We ran full matrix elements in PBEsol, on HSE06's bands on CsCl-type CsH (Pm-3m) (carriers: holes) and found that its μp (full-matrix-element calculation) is 110 cm²/Vs.
When K2 S1 (Fm-3m) (carriers: holes) is calculated with full matrix elements in PBEsol, on HSE06's bands, the μp (full-matrix-element calculation) is 0 cm²/Vs.
When RbH (Pm-3m) (carriers: holes) is calculated with full matrix elements in PBEsol, on HSE06's bands, the μp (full-matrix-element calculation) is 140 cm²/Vs.
When α-BeO (carriers: holes) is calculated with full matrix elements in PBEsol, on HSE06's bands, the μp (full-matrix-element calculation) is 90 cm²/Vs.
When H1 Li1 (P6_3/mmc) (carriers: holes) is calculated with full matrix elements in PBEsol, on HSE06's bands, the μp (full-matrix-element calculation) is 260 cm²/Vs.
When H1 La1 Se1 (P6_3/mmc) is calculated with full matrix elements in PBEsol, on HSE06's bands, the μp (full-matrix-element calculation) is 59 cm²/Vs.